Calculations on a neutral vacancy on the Pt sublattice (site 2 of 4) in La2MnPt9 (space group P4/mmm) (24 atoms per supercell) with r2SCAN yield an electronic density of states near the Fermi level (within about 0.4 eV) of 0.604 states/eV per atom, a spin polarisation near the Fermi level of 3.78 %, a M_tot per cell of 9.734 Bohr magnetons and a largest local spin magnetic moment μ_spin of 4.140 Bohr magnetons.

With PET-OMat-S (machine-learned potential), we obtain for the (110) surface of Ti5Mn4Cu (space group P4/mmm) (8.4 Å film) an E_surf of 2.09 J/m².

With WC, we obtain for Fe substituting for In in wurtzite InN (space group P63mc) (1 in 18) a M_tot per cell of 4.926 Bohr magnetons and a largest local spin magnetic moment μ_spin of 3.731 Bohr magnetons.

With r2SCAN, we obtain for a neutral Hf antisite on the Al site (site 2 of 4) in Sc3HfAl8 (space group Cm) (36 atoms per supercell) an average outward breathing displacement of the defect's nearest neighbours of 0.038 angstrom and a max. displacement of host atoms of 0.053 angstrom.

Calculations on a neutral Mo antisite on the Hf site in HfTiMoSi6 (space group P2) (36 atoms per supercell) with HSE06 yield an electronic density of states near the Fermi level (within about 0.4 eV) of 0.228 states/eV per atom.

With r2SCAN, we obtain for a neutral vacancy on the Cl sublattice (site 1 of 3) in Sr6CSeCl6 (space group P4/mmm) (28 atoms per supercell) an average outward breathing displacement of the defect's nearest neighbours of -0.030 angstrom and a max. displacement of host atoms of 0.071 angstrom.

With HSE06, we obtain for a CsK2Br3(010) slab (space group Immm) (3.4 Å thick film) an ionization energy of 6.48 eV.

With HSE06, we obtain for Ta2Nb5MoAsP7 (space group Cm) (near pair) (remark: doubtful: it includes the strain energy of another functional's geometry) a binding energy Eb of the defect pair (negative for attraction) of -0.015 eV.

With vdW-DF2, we obtain for Ti3Ta3GeSi2 (space group P-62m) an electronic density of states near the Fermi level (within about 0.4 eV) of 0.826 states/eV per atom.

Calculations on Pt incorporated on the Au sublattice in Mg2Y3Au2AgIn (space group Cm) (1 out of 6) with HSE06 yield an electronic density of states near the Fermi level (within about 0.4 eV) of 0.551 states/eV per atom.

With PBEsol, we obtain for MgTl2SiTe4 (space group I-42m) a harmonic average of the effective mass of holes over crystal directions of 0.370 m0, a GH of 12.59 GPa, an isotropic Young's modulus in the Voigt–Reuss–Hill (VRH) scheme of 32.63 GPa, an elastic constant C11 of 38.28 GPa and an elastic constant C12 of 18.33 GPa.

Calculations on a neutral In vacancy (site 1 of 3) in In3Ga5P7As (space group Pmm2) (32-atom cell) with OFR2 (remark: doubtful: the moment doesn't fit the electron count, so bands are partly filled on this k-mesh) yield a M_tot per cell of 1.409 Bohr magnetons and a largest local spin magnetic moment μ_spin of 0.129 Bohr magnetons.